First-principles data

1. SrCa2F6 (#139), electrons: HSE06+SOC Seebeck coefficient at 300 K and a carrier concentration of 1e+18 cm⁻³ -422 uV/K, Seebeck coefficient at 300 K and a carrier concentration of 1e+19 cm⁻³ -229 uV/K, Seebeck coefficient at 300 K and a carrier concentration of 1e+20 cm⁻³ -78 uV/K
2. magnesium pyrovanadate (#2), electrons: HSE06+SOC (remark: The electrons are so heavy that they may hop rather than move in bands, which the calculation assumes) Seebeck coefficient at 300 K and a carrier concentration of 1e+18 cm⁻³ -729 uV/K, Seebeck coefficient at 300 K and a carrier concentration of 1e+19 cm⁻³ -531 uV/K, Seebeck coefficient at 300 K and a carrier concentration of 1e+20 cm⁻³ -333 uV/K, Seebeck coefficient at 300 K and a carrier concentration of 1e+21 cm⁻³ -137 uV/K
3. Ba2AgCuS2F2 (P-4m2), electrons: r2SCAN+SOC Seebeck coefficient at 300 K and a carrier concentration of 1e+18 cm⁻³ -379 uV/K, Seebeck coefficient at 300 K and a carrier concentration of 1e+19 cm⁻³ -191 uV/K, Seebeck coefficient at 300 K and a carrier concentration of 1e+20 cm⁻³ -59 uV/K
4. La6MoO12 (#148), electrons: HSE06+SOC (remark: The electrons are so heavy that they may hop rather than move in bands, which the calculation assumes) Seebeck coefficient at 300 K and a carrier concentration of 1e+18 cm⁻³ -753 uV/K, Seebeck coefficient at 300 K and a carrier concentration of 1e+19 cm⁻³ -554 uV/K, Seebeck coefficient at 300 K and a carrier concentration of 1e+20 cm⁻³ -355 uV/K, Seebeck coefficient at 300 K and a carrier concentration of 1e+21 cm⁻³ -149 uV/K
5. CaBiO3 (#146), holes: HSE06+SOC Seebeck coefficient at 300 K and a carrier concentration of 1e+18 cm⁻³ 700 uV/K, Seebeck coefficient at 300 K and a carrier concentration of 1e+19 cm⁻³ 501 uV/K, Seebeck coefficient at 300 K and a carrier concentration of 1e+20 cm⁻³ 304 uV/K, Seebeck coefficient at 300 K and a carrier concentration of 1e+21 cm⁻³ 111 uV/K
6. SrBi2B4O10 (#2), electrons: r2SCAN+SOC (remark: The electrons are so heavy that they may hop rather than move in bands, which the calculation assumes) Seebeck coefficient at 300 K and a carrier concentration of 1e+18 cm⁻³ -686 uV/K, Seebeck coefficient at 300 K and a carrier concentration of 1e+19 cm⁻³ -488 uV/K, Seebeck coefficient at 300 K and a carrier concentration of 1e+20 cm⁻³ -289 uV/K, Seebeck coefficient at 300 K and a carrier concentration of 1e+21 cm⁻³ -89 uV/K
7. Cs3CdBr5 (#140), electrons: HSE06+SOC Seebeck coefficient at 300 K and a carrier concentration of 1e+18 cm⁻³ -391 uV/K, Seebeck coefficient at 300 K and a carrier concentration of 1e+19 cm⁻³ -202 uV/K, Seebeck coefficient at 300 K and a carrier concentration of 1e+20 cm⁻³ -63 uV/K
8. La2Pd2O5 (P42/m), holes: r2SCAN+SOC (remark: The undoped crystal's own electrons and holes change the coefficient by 10 μV/K or more up to 10¹⁸ per cm³ at 900 K, and the second set's often at heavier doping and lower temperature too. Those values hang on the gap, and on giving electrons and holes the same relaxation time. r2SCAN usually makes a gap too narrow. HSE06 gives these bands a gap of 2.84 eV; The holes are so heavy that they may hop rather than move in bands, which the calculation assumes) Seebeck coefficient at 300 K and a carrier concentration of 1e+18 cm⁻³ 713 uV/K, Seebeck coefficient at 300 K and a carrier concentration of 1e+19 cm⁻³ 515 uV/K, Seebeck coefficient at 300 K and a carrier concentration of 1e+20 cm⁻³ 316 uV/K, Seebeck coefficient at 300 K and a carrier concentration of 1e+21 cm⁻³ 117 uV/K
9. AgRhSe2 (R-3m), electrons: r2SCAN+SOC (remark: The undoped crystal's own electrons and holes change the coefficient by 10 μV/K or more up to 10¹⁹ per cm³ at 600 K and up to 10²⁰ at 900 K, and the second set's often at heavier doping and lower temperature too. Those values hang on the gap, and on giving electrons and holes the same relaxation time. r2SCAN usually makes a gap too narrow. HSE06 gives these bands a gap of 0.70 eV) Seebeck coefficient at 300 K and a carrier concentration of 1e+18 cm⁻³ -470 uV/K, Seebeck coefficient at 300 K and a carrier concentration of 1e+19 cm⁻³ -278 uV/K, Seebeck coefficient at 300 K and a carrier concentration of 1e+20 cm⁻³ -111 uV/K, Seebeck coefficient at 300 K and a carrier concentration of 1e+21 cm⁻³ -31 uV/K
10. CuScSb2S5 (#36), electrons: r2SCAN+SOC (remark: The undoped crystal's own electrons and holes change the coefficient by 10 μV/K or more up to 10¹⁸ per cm³ at 900 K, and the second set's often at heavier doping and lower temperature too. Those values hang on the gap, and on giving electrons and holes the same relaxation time. r2SCAN usually makes a gap too narrow. HSE06 gives these bands a gap of 1.53 eV) Seebeck coefficient at 300 K and a carrier concentration of 1e+18 cm⁻³ -397 uV/K, Seebeck coefficient at 300 K and a carrier concentration of 1e+19 cm⁻³ -207 uV/K, Seebeck coefficient at 300 K and a carrier concentration of 1e+20 cm⁻³ -72 uV/K, Seebeck coefficient at 300 K and a carrier concentration of 1e+21 cm⁻³ -37 uV/K
11. magnesium indium telluride (#82), holes: r2SCAN+SOC Seebeck coefficient at 300 K and a carrier concentration of 1e+18 cm⁻³ 497 uV/K, Seebeck coefficient at 300 K and a carrier concentration of 1e+19 cm⁻³ 305 uV/K, Seebeck coefficient at 300 K and a carrier concentration of 1e+20 cm⁻³ 135 uV/K, Seebeck coefficient at 300 K and a carrier concentration of 1e+21 cm⁻³ 40 uV/K
12. Mg2SiO4 (Fd-3m), holes: r2SCAN+SOC Seebeck coefficient at 300 K and a carrier concentration of 1e+18 cm⁻³ 853 uV/K, Seebeck coefficient at 300 K and a carrier concentration of 1e+19 cm⁻³ 655 uV/K, Seebeck coefficient at 300 K and a carrier concentration of 1e+20 cm⁻³ 457 uV/K, Seebeck coefficient at 300 K and a carrier concentration of 1e+21 cm⁻³ 259 uV/K
13. HgCd3Te4 (P-43m), holes: r2SCAN+SOC (remark: The undoped crystal's own electrons and holes change the coefficient by 10 μV/K or more up to 10¹⁸ per cm³ at 600 K and up to 10¹⁹ at 900 K, and the second set's often at heavier doping and lower temperature too. Those values, of which some even have their sign reversed, hang on the gap, and on giving electrons and holes the same relaxation time. r2SCAN usually makes a gap too narrow. HSE06 gives these bands a gap of 0.82 eV) Seebeck coefficient at 300 K and a carrier concentration of 1e+18 cm⁻³ 458 uV/K, Seebeck coefficient at 300 K and a carrier concentration of 1e+19 cm⁻³ 264 uV/K, Seebeck coefficient at 300 K and a carrier concentration of 1e+20 cm⁻³ 101 uV/K, Seebeck coefficient at 300 K and a carrier concentration of 1e+21 cm⁻³ 30 uV/K
14. Zn2(HPO3)2·5H2O (#2), holes: r2SCAN+SOC (remark: The holes are so heavy that they may hop rather than move in bands, which the calculation assumes) Seebeck coefficient at 300 K and a carrier concentration of 1e+18 cm⁻³ 724 uV/K, Seebeck coefficient at 300 K and a carrier concentration of 1e+19 cm⁻³ 525 uV/K, Seebeck coefficient at 300 K and a carrier concentration of 1e+20 cm⁻³ 328 uV/K, Seebeck coefficient at 300 K and a carrier concentration of 1e+21 cm⁻³ 137 uV/K
15. SmVO4 (I41/a), electrons: r2SCAN+SOC Seebeck coefficient at 300 K and a carrier concentration of 1e+18 cm⁻³ -743 uV/K, Seebeck coefficient at 300 K and a carrier concentration of 1e+19 cm⁻³ -545 uV/K, Seebeck coefficient at 300 K and a carrier concentration of 1e+20 cm⁻³ -349 uV/K, Seebeck coefficient at 300 K and a carrier concentration of 1e+21 cm⁻³ -172 uV/K
16. strontium ye'elimite (Sr4Al6O12(SO4)) (#217), electrons: r2SCAN+SOC Seebeck coefficient at 300 K and a carrier concentration of 1e+18 cm⁻³ -406 uV/K, Seebeck coefficient at 300 K and a carrier concentration of 1e+19 cm⁻³ -215 uV/K, Seebeck coefficient at 300 K and a carrier concentration of 1e+20 cm⁻³ -69 uV/K